Simulation summary

Task: estimate the RPBE//rev-vdW-DF2 result for scission of surface-bound Ir(CH2CHCH2)2(CH2CHCH) into surface-bound Ir(CH2CHCH2)2 and CH2CHCH on Ir(100) (remark: this method puts whole depositions too far uphill).
Answer: ΔE of reaction with adsorbates at infinite separation -0.70 eV

Q: What does rev-vdW-DF2 give for the transfer of the acetylacetonate ligand from adsorbed Al(N(CH3)2)2(acac) to the Al/Ru-terminated RuAl(110) surface to leave adsorbed Al(N(CH3)2)2 (acac: acetylacetonate) (remark: this method puts whole depositions too far uphill)?
A: The ΔE of reaction with adsorbates at infinite separation is 0.56 eV.

Q: What does HSE06-D3(BJ)//r²SCAN+rVV10 give for the etch step *OH + *OH → *O + H2O(g) (H2O forming from OH and a neighbouring OH; once the site has reacted with 2 HCl) on unpassivated surface of amorphous Al2O3 (reactive O starting with H, Al, Al, Al neighbours at 0.97, 1.85, 1.88, 2.40 Å, losing its 0.97 Å bond, 1.11 nm² simulation cell) (remark: not checked against measurements; one patch of a glass that a learned potential made; the initial surface may have a lower form)?
A: The reaction energy for infinitely separated products is 1.91 eV and the reaction energy, products adsorbed (before desorption) is 1.22 eV.

Task: estimate the RPBE//r²SCAN+rVV10 result for the ligand transfer F* + AlCl(CH3)2 → Cl* + AlF(CH3)2, which hands Cl to a top Ga atom (originally bonded to 5 F; already with 1 Cl in place of as many F) on five-coordinate site of GaF3(01-12) (simulation cell with a 2.01 nm² cross-section parallel to the surface) (remark: not checked against measurements; other bonds change too; the ligand ends on another atom).
Answer: net reaction energy including product desorption, relative to the separated reactants -0.62 eV

Task: estimate the rev-vdW-DF2 result for the reaction CoCl2* + Si* -> CoCl* + SiCl* on silicon-terminated CoSi2(111) precovered with 16.1 Si/nm² (1.12 nm² of surface per periodic cell) (remark: this method puts whole depositions too far uphill; it may split as it lands).
Answer: ΔE of reaction with adsorbates at infinite separation -0.02 eV

Q: What does r²SCAN on r²SCAN+rVV10 geometries give for the reaction Si-O + H2 → Si-H + H-O of one molecule with one Si-O bond in amorphous phase of Si4O5N2 (attack on Si bonded to 2 O and 2 N, cleaving one typical 1.63 Å bond to O that bridges 2 Si at 152°) (remark: the same calculation in r2SCAN+rVV10 missed its lab check on reaction energies; a learned potential made the glass)?
A: The ΔE_rxn (vs. free molecule + empty glass, negative = favourable) is 2.22 eV.

Q: What does rev-vdW-DF2//r²SCAN+rVV10 give for the etch step (*Si)2SiBr2 + H2O(g) → (*Si)SiBr2(OH) + *SiH (H2O breaking the Si-Si back bond; once the site has reacted with 1 Br2) on Si(100)-(2×1):Br with one Br per dimer atom (computational cell spanning 1.18 nm² in the surface plane) (remark: not checked against measurements; includes the strain of a crowded layer; one ligand starts as a bridge to another atom; other bonds change too)?
A: The ΔE_rxn from isolated reactants to product is -1.25 eV.

Task: estimate the rev-vdW-DF2 on r²SCAN+rVV10 geometries result for the reaction Si-O + H2S → Si-SH + H-O of one molecule with one Si-O bond in organosilicate glass (SiCOH) with CH3/Si = 1/3 (Si30C10O55H30 model) (for one representative 1.6 Å Si–O bond, attacked Si coordinated by 4 O, leaving O by 2 Si, Si–O–Si angle 145°) (remark: the same calculation in r2SCAN+rVV10 missed its lab check on reaction energies; the glass is a bond-switching model).
Answer: ΔE_rxn (vs. free molecule + empty glass, negative = favourable) 1.27 eV